Simulation summary

Calculations on Sc2IrCoGa4(010) surface (Amm2) (8.1 Å film) with DFT-HSE06 yield a density of states N(E) averaged over approximately E_F ± 0.2 eV of 0.455 states/eV per atom.

With DFT (LDA), we obtain for CaCu6Si2 (P4/mmm) a density of states N(E) averaged over approximately E_F ± 0.4 eV of 0.294 states/eV per atom.

Calculations on Ti2Co3IrPt2 (C2/m) with MACE-MPA-0 (machine-learned potential) yield a transverse sound velocity v_t of the polycrystalline aggregate of 3.100 km s⁻¹ and a Debye temperature Θ_D from the average sound velocity of 430.5 K.

With DFT (LDA), we obtain for a neutral vacant I site (next to 4 Na and 2 Rb) in RbNa4I5 (C2/m) (30-atom cell) (remark: doubtful: the moment doesn't fit the electron count, so bands are partly filled on this k-mesh) a M_tot per cell of 0.750 μB and a largest on-site spin moment of 0.169 μB.

Calculations on chalcopyrite zinc silicon arsenide with DFT-PBEsol yield a median of the energy distribution of optical transitions of 3.701 eV.

With DFT-PBEsol, we obtain for Zr3Au2In (P4/mmm) a B_0 of 126 GPa.

Calculations on Ba-site Sc in EuGe2-type barium disilicide (25% Sc) with N12 yield a density of states N(E) averaged over approximately E_F ± 0.4 eV of 0.405 states/eV per atom.

Calculations on Au substituting for Ga in wurtzite GaN (P63mc) (25% Au) with DFT-PBEsol yield a M_tot per cell of 0.100 μB and a largest on-site spin moment of 0.049 μB.

With DFT-r2SCAN, we obtain for a slab model of the (110) surface of CaPdBi (about 7 Å thick, with Y for the outermost Ca) a calculated band gap E_g of 0.00 eV.

With DFT-HSE06, we obtain for Pd2Ni(100) surface (I4/mmm) (5.4 Å film) (remark: doubtful: it includes the strain energy of another functional's geometry) a specific surface energy of 1.54 J/m2.

With rVV10, we obtain for SbTeBr (P3m1) a B_0 of 27 GPa.

Calculations on Mn2FePtNiPd7 (Cm) with DFT-HSE06 (remark: doubtful: it includes the strain energy of another functional's geometry) yield an alloy formation enthalpy from the Cm parent compounds Mn2FePtNi8 and Mn2FePtPd8 of -21.66 meV atom⁻¹.